Calculated properties

| Compound | Symmetry | System | Theory | Remark | Fermi contact term for ⁶⁹Ga [MHz] | Axial hyperfine coupling constant b of ⁶⁹Ga (with A∥ = a + 2b) [MHz] |
|---|---|---|---|---|---|---|
| wurtzite GaN | P63mc | As on N's site next to Mn on Ga's site, charge +1, spin 3/2, about Cs symmetry, nucleus: Ga with 4 N at 1.94 to 1.98 Å, 3.29 Å from the atom with the most spin, mean of 2 alike | HSE | the isotropic part lacks core polarization | 29.4 | 1.65 |